DFT results

ring-closed C(CHCH)CCCHCH adsorbed on the silicon-terminated (111) face of NiSi2 was studied in r²SCAN+rVV10//rev-vdW-DF2 (remark: the same calculation in rev-vdW-DF2 missed its lab check), where its reaction energy of formation from gaseous CH4 and gaseous H2 equals 9.69 eV.
CoCp2 adsorbed on α-cristobalite SiO2(101) with 4.9 single silanols per nm² (not dissociated, surface concentration 0.61E14 cm-2) was studied in r²SCAN+rVV10 (remark: this method missed its lab check), where its adsorbate binding energy E_b (more negative = stronger binding) equals -0.72 eV.
Within rev-vdW-DF2//r²SCAN+rVV10, the ligand transfer F* + AlCl(CH3)2 → CH3* + AlFCl(CH3), which hands CH3 to a top Al atom (originally bonded to 2 O and 2 F) on amorphous Al2O3 with 7.2×10¹⁴ F atoms/cm² (1.11 nm² supercell) (remark: r2SCAN+rVV10 missed its lab check on barriers; a higher saddle may lie on the way; one patch of a glass that a learned potential made; the surface is metastable, as it has a lower form) is found to have an energy barrier from the adsorbed state of 0.94 eV, an E_TS − E_separated reactants of -0.77 eV, a reverse barrier from the adsorbed products of 0.47 eV and a highest overall barrier between any state and a later state, with the desorption step counted of 1.56 eV.
A phosphorus atom occupying an oxygen lattice site (P_O) in InGaZnO4 in P2/m, no. 10 (ordered-cation cell, O site, neighbours 2 Ga + 2 Zn, d_avg = 2.03 Å, M = 0 μB (q = +1), M = 1 μB (q = 0), metastable at q = +1) was studied in DFT (r2SCAN) (remark: one charge is never the lowest (negative U); one vibration describes it poorly; such values missed their lab check), where its Huang–Rhys factor S for relaxation in charge state +1 from the geometry of charge state 0 equals 30, its effective phonon energy ħΩ in charge state +1, along the +1/0 configuration coordinate equals 29 meV and its effective phonon energy ħΩ in charge state 0, along the +1/0 configuration coordinate equals 19 meV.
Within transition-state theory on r²SCAN+rVV10, the reaction Si-O + H2O → Si-OH + H-O of one molecule with one Si-O bond in amorphous-phase Al2SiO5 (at one 1.61 Å bond chosen for a low-energy saddle point, where the Si under attack has 4 O neighbours and the leaving O has 1 Si and 1 Al, its other bond lying at 122° to this one) (remark: not checked against measurements; a learned potential made the glass; other bonds change too; may be several orders of magnitude too high; the search is unsure in glasses with a metal; includes the molecule's move from another atom, where it may react more easily; the attacked bond doesn't fully break; no tunnelling or back reaction) is found to have a log10(k/s⁻¹) at 25 °C, with the molecule already next to the bond of 9.1.
Cr on Ga's site in β-Ga2O3 in C2/m (charge 0, spin 3/2, on the Ga site with 6 O at a mean 2.00 Å, about Cs symmetry) was studied in hybrid DFT (HSE06), where its total spin population on the Cr atoms equals 2.86 electrons, its total spin population on the Ga atoms equals 0.03 electrons and its total spin population on the O atoms equals 0.11 electrons.
A Zn atom (bonded to 4 O; 2.68 Å from the defect) at interstitial H (charge -1; as H on metal; nearest metals Zn at 1.7 Å, Zn at 1.8 Å, Zn at 2.2 Å, Zn at 2.7 Å and Zn at 2.9 Å) in amorphous phase of In-Ga-Zn-O with 1:1:4 cation stoichiometry was studied in DFT (r2SCAN) (remark: not checked against measurements; a learned potential made the glass; usually not the lowest form at this charge; without the cell's charged background, about 0.2 eV higher per unit of positive charge; with the core hole its sign may differ), where its initial-state chemical shift of the Zn 1s binding energy from its mean in the defect-free film equals 0.22 eV and its Zn 1s BE shift (initial state only, same atom, defective minus pristine) equals -0.06 eV.
NH3_ads + O_ads → NH2_ads + OH_ads over IrSi(011) with Si termination (cell axes b < a < c) was studied in RPBE//rev-vdW-DF2 (remark: not checked against measurements), where its reaction energy relative to isolated adsorbed species, without coadsorbate interactions equals -1.19 eV.
gaseous Pd(OH)2⁺ (quartet, cation of: dihydroxopalladium) was studied in PBE0-D3(BJ)//ωB97X-D3(BJ) (remark: the doublet is spin-contaminated, so the true gap may differ much), where its electronic energy difference E(doublet) − E(quartet) equals 0.22 eV.
a single gas-phase pair of neutral Sb and Hf atoms (lowest-lying state found, measured from the free-atom dissociation limit) was studied in scalar-relativistic CCSD(T) (remark: not checked against measurements; lacks spin-orbit coupling, which matters here), where its potential energy of interaction with the atoms 1.8 Å apart equals 9.154 eV, its potential energy of interaction with the atoms 2 Å apart equals 1.940 eV, its potential energy of interaction with the atoms 2.2 Å apart equals -1.315 eV and its potential energy of interaction with the atoms 2.4 Å apart equals -2.445 eV.
the reaction CN* → C* + N* on Al-terminated θ-CuAl2(001) was studied in r²SCAN+rVV10//rev-vdW-DF2 (remark: the same calculation in rev-vdW-DF2 missed its lab check; the surface itself rearranges), where its reaction barrier measured from the adsorbed reactant equals 1.66 eV.
a single gas-phase pair of neutral Ge and Ta atoms (lowest-lying state found, measured from the free-atom dissociation limit) was studied in scalar-relativistic Hartree-Fock (remark: not checked against measurements), where its potential energy of interaction with the atoms 0.8 Å apart equals 467.7 eV and its potential energy of interaction with the atoms 0.9 Å apart equals 286.1 eV.
polar orthorhombic ZrO2 (space group Pca2_1) with 3.12% of the cations replaced by Y and 1.56% of the anions replaced by F (stress-free, one Zr31YO63F SQS, homogeneous ferroelectric reversal, oxygen shifting across the cation planes via the Pbcm phase) was studied in r²SCAN+rVV10 (remark: not checked against measurements), where its polarization switching barrier equals 127.7 meV per formula unit, its energy of the switched state relative to the initial state, with the dopant sites unchanged equals 0.0 meV per formula unit and its ½ΔP on switching, c-axis component equals 65.5 μC/cm2.
Within DD-PBE0, interstitial O in amorphous In-Ga oxide (In:Ga = 1:5) (at a site where it rests at charge 0 as a peroxide ion, with O bonded to Ga at 1.96 Å, Ga at 1.98 Å, and O bonded to In at 2.06 Å, In at 2.26 Å, Fermi level at the conduction band minimum, against ½O2) (remark: a learned potential made the glass; not checked against measurements, and a related check on crystals missed; one site in one model) is found to have a defect formation energy E^f[X^q] for q = 0 of 1.08 eV and a defect formation energy E^f[X^q] for q = -2 of -2.76 eV.
The reaction Al-N + H2 → Al-H + H-N of one molecule with one Al-N bond in amorphous-phase AlN (at one 2.06 Å bond picked as typical, with the attacked Al bonded to 4 N, and the leaving N to 5 Al at angles of 90°, 96°, 110° and 154° to the bond, in the product) was studied in r²SCAN+rVV10 (remark: a learned potential made the glass; other bonds change too; the molecule falls apart with no barrier), where its Al–N distance (attacked atom to leaving atom) equals 3.08 Å, its distance of the molecule's attacking hydrogen atom from the attacked aluminum atom equals 1.66 Å, its d(H_attacking–H_transferred) equals 1.69 Å and its d(N_leaving–H_transferred) equals 1.02 Å.
gas-phase negative ion formation via e⁻ + CH2Br → CHBr⁻ + H was studied in r²SCAN-D4//ωB97X-D3(BJ) (remark: not checked against measurements), where its thermochemical threshold at 0 K equals 2.90 eV.